{"compound": "Ga-site Cu with added H close to the a-HfO2/a-InGaZnO4 interface", "system": "d_int = 3.1 Å (in a-InGaZnO4, from interface #1)", "method": "TASK", "remark": "one site in one model; shallow levels aren't counted", "energetically favored charge state with the Fermi level at the top of the valence band of amorphous InGaZnO4 [e]": 1, "most stable charge state when EF lies at the CBM of a-InGaZnO4 [e]": 0.00}
{"compound": "monoclinic ZrO2", "space_group": "P21/c", "system": "Ge on Zr's site, neutral, averaged over directions", "method": "HSE06 (partly with r2SCAN force constants) + T-matrix and Boltzmann transport", "remark": "the same calculation in r2SCAN missed its lab check; the host's anharmonic force constants fit less well than usual", "κ_lat(300 K) at a defect concentration of 1×10¹⁷ cm⁻³ [W/m·K]": 10.6, "lattice thermal conductivity κL (300 K, 1e18 defects/cm³) [W/m·K]": 10.6, "κph (T = 300 K, n_def = 1 × 10¹⁹ cm⁻³) [W/m·K]": 10.4, "phonon thermal conductivity at room temperature and a defect density of 1 × 10²⁰ cm⁻³ [W/m·K]": 9.20, "300 K lattice thermal conductivity at a defect density of 1E21 cm-3 [W/m·K]": 5.69}
{"compound": "h-boron nitride", "system": "Be–Be complex (Be_B–Be_B), at the measured lattice, charge -1, spin 1/2, about C2 symmetry, nucleus: N with 3 B at 1.43 to 1.47 Å, 2.44 Å from the atom with the most spin, mean of 2 alike", "method": "DD-PBE0 on HSE06 geometries", "remark": "the sign means little, as η is near 1", "e²Qq/h (¹⁴N) [MHz]": -0.41}
{"compound": "HCOOH* → COOH* + H* on Mo(110) precovered with 4.5 N(CH3)2/nm²", "system": "surface cell area 1.12 nm²", "method": "rev-vdW-DF2", "remark": "the layer rearranges into a higher form than its reference, and a lower one may exist", "length of the breaking C-H bond in the transition state [Å]": 1.38, "magnitude of the TS imaginary frequency with the slab atoms held fixed [cm-1]": 578, "Bader charge on the adsorbate in the transition state (net) [e]": -1.01, "ΔE_ZPE‡ for the forward reaction [eV]": -0.13}
{"compound": "N on O's site near the interface of amorphous SiO2 on amorphous InGaZnO4", "system": "0.8 Å into the amorphous InGaZnO4 from interface 1, at a site bonded to 1 Ga + 1 In + 1 Si", "method": "TASK", "remark": "one site in one model; includes a wider rearrangement of the stack; not converged with the cell's size; the same calculation in HSE06 missed its lab check", "spacing of the (q/q−1) and (q+1/q) charge transition levels, U_eff = ε(q/q−1) − ε(q+1/q), at q = +2 [eV]": -1.49, "spacing of the (q/q−1) and (q+1/q) charge transition levels, U_eff = ε(q/q−1) − ε(q+1/q), at q = +1 [eV]": -0.03}
{"compound": "ordered Hf0.5Zr0.5O2", "space_group": "Pc, No. 7", "system": "vacancy–Mg complex (V_O–Mg_Hf), on the O sublattice with 2 Hf and 2 Zr neighbours, average bond length 2.19 Å, total magnetization 1 μB for q = -1 and 0 μB for q = -2, in a metastable structure at q = -1", "method": "HISS", "remark": "this method missed its lab check", "(-2/-1) charge transition level above the VBM [eV]": 5.01, "(-2/-1) charge transition level below the CBM [eV]": 1.48}
{"compound": "Si–O cleavage of Si(CH3)(OH)2–OSi(OH)3 by the HO2⁻ anion in water, with the O–O bond of the anion intact, as a cluster model of low-k organosilicate", "system": "1 M etchant, 3 more waters treated explicitly, associative channel", "method": "B3LYP-D4/C-PCM", "remark": "this method missed its lab check", "Gibbs free energy increase at 25 °C between the two points that define the ωB97M-V barrier [kJ mol⁻¹]": 85.5}
{"compound": "a bilayer of MoSSe (S-Mo-Se from the bottom) on MoSSe (Se-Mo-S from the bottom) sliding from AbA BcB to AbA CaC stacking", "system": "under a vertical pressure of 2 GPa, sites lettered from the bottom, anions in capitals", "method": "optB86b-vdW", "remark": "not checked against measurements; sensitive to the choice of valence shells", "sliding activation barrier Ea [meV per unit cell]": 29.19, "sliding energy barrier per unit area [meV/Å^2]": 3.240, "maximum interlayer shear stress [MPa]": 875}